## C15 LaFe₂
HSE06 results
mean density of states in a window of roughly ±0.2 eV centred on E_F: 0.417 states/eV per atom
spin polarisation near the Fermi level: -35.80 %
largest local spin magnetic moment μ_spin: 3.186 μB

## cubic SRO
LDA results
mean density of states in a window of roughly ±0.2 eV centred on E_F: 0.826 states/eV per atom
spin polarisation near the Fermi level: 12.65 %
largest local spin magnetic moment μ_spin: 0.661 μB
lab value: SrRuO3 (perovskite, Pnma): ordered moment = 1.4 μB (for Ru, neutron diffraction)

## Co₄LiIn₃ in P4/mmm
r2SCAN+rVV10 results
mean density of states in a window of roughly ±0.2 eV centred on E_F: 0.507 states/eV per atom
spin polarisation near the Fermi level: -30.57 %
largest local spin magnetic moment μ_spin: 1.692 μB

## Ti₂Si in I4/mcm, using the Ti₂Ge cell parameters
LDA (VWN) results
mean density of states in a window of roughly ±0.2 eV centred on E_F: 0.624 states/eV per atom

## V₂CSb in P6₃/mmc, (0001)-plane biaxial strain: +3%
LDA results
mean density of states in a window of roughly ±0.2 eV centred on E_F: 1.006 states/eV per atom

## Mn2CoGe in F-43m, at 8 GPa
mBEEF results
remark: doubtful: the run may have ended in a false, metastable or unconverged electronic or spin state
mean density of states in a window of roughly ±0.2 eV centred on E_F: 1.158 states/eV per atom
⟨v_F⟩: 2.437 10⁵ m/s
spin polarisation near the Fermi level: -60.08 %
largest local spin magnetic moment μ_spin: 3.194 μB

## Mn₆SiGeC₂ in I4̄2m, (001)-plane biaxial strain: +2%
r2SCAN+rVV10 results
mean density of states in a window of roughly ±0.2 eV centred on E_F: 0.440 states/eV per atom
spin polarisation near the Fermi level: -13.36 %
largest local spin magnetic moment μ_spin: 3.138 μB
total energy per atom referenced to zero strain: 11.85 meV/atom
average of the two in-plane principal stresses (tension taken as positive): 7.717 GPa

## Na₂AgAuSe₂ in P6̄m2, using the Na₂AgAuTe₂ cell parameters
r²SCAN results
mean density of states in a window of roughly ±0.2 eV centred on E_F: 0.046 states/eV per atom

## InB2 in P6/mmm
WC results
mean density of states in a window of roughly ±0.2 eV centred on E_F: 0.274 states/eV per atom
⟨v_F⟩: 12.93 10⁵ m/s

## V3Ga in P63/mmc, on the lattice of V3Sn
PBEsol results
mean density of states in a window of roughly ±0.2 eV centred on E_F: 1.558 states/eV per atom
spin polarisation near the Fermi level: -5.64 %
largest local spin magnetic moment μ_spin: 0.292 μB

## MoCr₄Al in F4̄3m, uniaxial [110] strain of +0.75%
MS1 results
mean density of states in a window of roughly ±0.2 eV centred on E_F: 0.519 states/eV per atom
total energy per atom referenced to zero strain: 0.580 meV/atom
axial stress under uniaxial loading (tensile positive): 2.006 GPa

## Sn₂Si₂CGe₃ in Cmm2, +4.5% shear deformation between [001] and [010]
revTPSS results
mean density of states in a window of roughly ±0.2 eV centred on E_F: 0.187 states/eV per atom

## niobium monoxide in P4/nmm
vdW-DF3-opt2 results
mean density of states in a window of roughly ±0.2 eV centred on E_F: 0.729 states/eV per atom
⟨v_F⟩: 3.388 10⁵ m/s

## CoCrCl₆ in R3̄
SOGGA11 results
mean density of states in a window of roughly ±0.2 eV centred on E_F: 0.874 states/eV per atom
spin polarisation near the Fermi level: -99.90 %
largest local spin magnetic moment μ_spin: 2.609 μB

## Cr₂PdSe₆ in P3̄1m, at 2 GPa
r²SCAN results
mean density of states in a window of roughly ±0.2 eV centred on E_F: 0.389 states/eV per atom
spin polarisation near the Fermi level: 46.61 %
largest local spin magnetic moment μ_spin: 2.585 μB

## Ba₄Zn₃Al in Pmm2, +1.5% shear deformation between [100] and [001]
PBEsol results
mean density of states in a window of roughly ±0.2 eV centred on E_F: 0.783 states/eV per atom
total energy per atom referenced to zero strain: 0.165 meV/atom
tangential stress: 0.106 GPa

## EuCu4P3 in P4/mmm
optPBE-vdW results
mean density of states in a window of roughly ±0.2 eV centred on E_F: 0.442 states/eV per atom
spin polarisation near the Fermi level: 40.74 %
largest local spin magnetic moment μ_spin: 6.492 μB

## La₂Sc₄Sb₂S in Cm, using the La₂Sc₄As₂S cell parameters
HSE12s results
mean density of states in a window of roughly ±0.2 eV centred on E_F: 0.707 states/eV per atom

## gallium antimonide in Fm3̄m
PBEsol results
mean density of states in a window of roughly ±0.2 eV centred on E_F: 0.542 states/eV per atom
⟨v_F⟩: 11.74 10⁵ m/s

## HfW₂CrN₂ in P4mm, using the TiW₂CrN₂ cell parameters
OFR2 results
mean density of states in a window of roughly ±0.2 eV centred on E_F: 0.316 states/eV per atom

## Nb3TaRu4 in P4/mmm
HSE06 results
mean density of states in a window of roughly ±0.2 eV centred on E_F: 0.666 states/eV per atom
G_VRH: 87.85 GPa
polycrystalline Young's modulus (Hill): 236.4 GPa
second-order elastic constant C11: 465.2 GPa
second-order elastic constant C12: 146.3 GPa
second-order elastic constant C13: 179.4 GPa

## Ta in Im-3m, +3.38% shear strain between [001] and [110]
vdW-DF2 results
mean density of states in a window of roughly ±0.2 eV centred on E_F: 1.492 states/eV per atom
⟨v_F⟩: 5.459 10⁵ m/s
total energy per atom referenced to zero strain: 4.194 meV/atom
tangential stress: 2.095 GPa

## AuVS₂ in R3̄m, at 20 GPa
HSE06 results
mean density of states in a window of roughly ±0.2 eV centred on E_F: 0.256 states/eV per atom
⟨v_F⟩: 5.752 10⁵ m/s

## YNi₂Sb in P6₃/mmc
PBEsol results
mean density of states in a window of roughly ±0.2 eV centred on E_F: 0.726 states/eV per atom